DFT results

With DFT-PBEsol, we obtain for tungsten digermanide (WGe2) (space group Fddd) a density of states within about 0.2 eV of the Fermi level of 0.459 states/eV per atom. Calculations on Sn2MoS2Se4 (space group P3m1) (pressure: 4.5 GPa) with hybrid DFT (HSE06) yield a density of states within about 0.2 eV of the Fermi level of 0.080 states/eV per atom. Calculations on NpAsTe (space group P4/nmm) with BEEF-vdW yield a density of states within about 0.2 eV of the Fermi level of 1.774 states/eV per atom, a spin polarisation near the Fermi level of 89.18 % and a largest spin moment on one atom of 3.719 μB. With hybrid DFT (HSE06), we obtain for Ru4CoAu4 (space group I4/mmm) (-1.2% biaxial strain in the (100) plane) a density of states within about 0.2 eV of the Fermi level of 0.486 states/eV per atom, a spin polarisation near the Fermi level of 9.66 % and a largest spin moment on one atom of 2.528 μB.